Simulation summary

Within DFT-r2SCAN, a B-on-N antisite defect in zinc-blende boron nitride (M_tot = 1 μ_B at q = -1, M_tot = 0 μ_B at q = -2) (remark: such values missed their lab check) is found to have an emission width at 0 K (electron capture at charge -1) of 0.73 eV.

Within HISS, La on Zr's site next to a vacancy of O in HfZrO4 [Pc] (on the O site with 1 Hf + 2 Zr neighbours at a mean 2.11 Å, net spin 1 μB at charge -2 and 0 μB at charge -3) (remark: one charge is never the lowest (negative U); the host also self-traps holes; such values missed their lab check) is found to have an emission width at 0 K (hole capture at charge -3) of 0.47 eV.

Within DFT-r2SCAN, substitutional Pt adjacent to F in an interstitial position in silicon (net spin moment: 1 μB for charge 0, 0 μB for charge -1, metastable defect configuration for charge 0) (remark: such values missed their lab check) is found to have an emission width at 0 K (electron capture at charge 0) of 0.11 eV and an emission width at 0 K (hole capture at charge -1) of 0.08 eV.

An Os-on-In substitution in cubic indium oxide (In site surrounded by 6 O atoms averaging 2.18 Å away, m_tot(q = +3) = 2 μB, m_tot(q = +2) = 3 μB, q = +3 not in its ground-state configuration) was studied in DD-r2SCAN (remark: such values missed their lab check), where its emission width at 0 K (electron capture at charge +3) equals 0.50 eV.

Within HISS, a Sr-on-Hf substitution adjacent to a vacancy on the O sublattice in monoclinic hafnium oxide [P2_1/c] (O site surrounded by 3 Hf atoms averaging 2.08 Å away, m_tot(q = +2) = 0 μB, m_tot(q = +1) = 1 μB, q = +1 not in its ground-state configuration) (remark: one charge is never the lowest (negative U); such values missed their lab check) is found to have an emission width at 0 K (electron capture at charge +2) of 0.51 eV.

A Zn-on-Al substitution adjacent to a vacancy on the Al sublattice in aluminum nitride (M_tot = 3 μ_B at q = +1, M_tot = 2 μ_B at q = 0) was studied in DFT-HSE06 (remark: the same atoms are lower as another defect; the spin is unsure; may be a broken-symmetry spin state; such values missed their lab check), where its emission width at 0 K (electron capture at charge +1) equals 0.49 eV.

An In-on-Zn substitution adjacent to H in an interstitial position in zinc oxide (net spin moment: 1 μB for charge +1, 0 μB for charge 0, metastable defect configuration for charge +1) was studied in DD-r2SCAN (remark: one charge is never the lowest (negative U); the pair isn't bound at some charges; such values missed their lab check), where its emission width at 0 K (hole capture at charge 0) equals 0.41 eV.

A C-on-Si antisite defect adjacent to a Cl-on-C substitution in 4H-silicon carbide (C at the h site, Si at the k site, total moment 0 μB for q = +3 and 1 μB for q = +2, metastable geometry for q = +2) was studied in HISS (remark: such values missed their lab check), where its emission width at 0 K (electron capture at charge +3) equals 0.43 eV and its emission width at 0 K (hole capture at charge +2) equals 0.46 eV.

Within DD-r2SCAN, a C-on-Si substitution adjacent to a C-on-Si substitution in β-silicon nitride [P6_3/m] (net spin moment: 1 μB for charge +1, 0 μB for charge 0, metastable defect configuration for charge 0) (remark: the pair isn't bound at some charges; such values missed their lab check) is found to have an emission width at 0 K (electron capture at charge +1) of 0.73 eV and an emission width at 0 K (hole capture at charge 0) of 0.73 eV.

Within HISS, Cu on Si's site in zinc-blende SiGe [F-43m] (an ordered alloy, net spin 1 μB at charge -2 and 0 μB at charge -3) (remark: such values missed their lab check) is found to have an emission width at 0 K (hole capture at charge -3) of 0.11 eV.

Within HISS, a Bi-on-B substitution in c-boron arsenide (M_tot = 0 μ_B at q = +2, M_tot = 1 μ_B at q = +1) (remark: such values missed their lab check) is found to have an emission width at 0 K (electron capture at charge +2) of 0.13 eV and an emission width at 0 K (hole capture at charge +1) of 0.13 eV.

Within DFT-HSE06, a F-on-O substitution adjacent to a vacancy on the O sublattice in α-alumina [R-3c] (M_tot = 1 μ_B at q = 0, M_tot = 0 μ_B at q = -1) (remark: such values missed their lab check) is found to have an emission width at 0 K (hole capture at charge -1) of 0.73 eV.

C on O's site in monoclinic ZrO2 [P21/c] (on the O site with 3 Zr neighbours at a mean 2.09 Å, net spin 0 μB at charge +4 and 1 μB at charge +3) was studied in HISS (remark: it has rearranged away from the named sites; the host also self-traps holes; such values missed their lab check), where its emission width at 0 K (hole capture at charge +3) equals 0.62 eV.

Within DFT-r2SCAN, a Zn-on-Ga substitution adjacent to a vacancy on the Ga sublattice in gallium nitride (M_tot = 1 μ_B at q = +1, M_tot = 0 μ_B at q = 0) (remark: the same atoms are lower as another defect; such values missed their lab check) is found to have an emission width at 0 K (electron capture at charge +1) of 0.39 eV.

Within DFT-r2SCAN, substitutional N in diamond (carbon) (M_tot = 0 μ_B at q = +1, M_tot = 1 μ_B at q = 0) (remark: such values missed their lab check) is found to have an emission width at 0 K (hole capture at charge 0) of 0.53 eV.

A vacancy of F in CaF2 [Fm-3m] (net spin 1 μB at charge 0 and 0 μB at charge -1) was studied in HISS (remark: such values missed their lab check), where its emission width at 0 K (hole capture at charge -1) equals 0.59 eV.

Within HISS, an Ag-on-Zn substitution in zinc-blende ZnS (M_tot = 1 μ_B at q = 0, M_tot = 0 μ_B at q = -1) (remark: such values missed their lab check) is found to have an emission width at 0 K (electron capture at charge 0) of 0.22 eV and an emission width at 0 K (hole capture at charge -1) of 0.20 eV.

Within DD-r2SCAN, a vacancy on the Ga sublattice adjacent to H in an interstitial position in monoclinic gallium oxide (Ga site surrounded by 4 O atoms averaging 1.84 Å away, m_tot(q = -1) = 1 μB, m_tot(q = -2) = 0 μB, q = -1 not in its ground-state configuration) (remark: the host also self-traps holes; such values missed their lab check) is found to have an emission width at 0 K (hole capture at charge -2) of 0.56 eV.